DFT results

Compound  System  Method  Remark  Result
Mg substituting for Hf in a stack of monoclinic HfO2(010) sandwiched between Mo(110) electrodes with 5.6 extra O atoms/nm²  10.6 Å from the electrode's outer plane at interface 2, in the monoclinic HfO2, at a site bonded to 7 O, 9.4×10¹³ per cm²  DFT (r2SCAN)  one site in one model; includes a wider rearrangement of the stack; a lone defect's would differ; not checked against measurements  formation energy (EF = electrode Fermi level, μ_Mg and μ_Hf from hcp Mg and hcp Hf) 2.26 eV
N on O's site in a stack of monoclinic HfO2(001) between TiN(111) electrodes  8.4 Å from the electrode's outer plane at interface 1, in the monoclinic HfO2, at a site bonded to 3 Hf, 6.3×10¹³ per cm²  LAK  one site in one model; not checked against measurements  E_form (EF = electrode Fermi level, μ referenced to molecular N2 and O2) 3.21 eV
N on O's site in a stack of amorphous HfO2 and amorphous SiO2 between TiN(001) electrodes with 1.7 more O per nm²  7.2 Å from the electrode's outer plane at interface 1 (with the amorphous HfO2), in the amorphous HfO2, at a site bonded to 3 Hf, 8.6×10¹³ per cm²  LAK  one site in one model; includes a wider rearrangement of the stack; not checked against measurements  E_form (EF = electrode Fermi level, μ referenced to molecular N2 and O2) 2.73 eV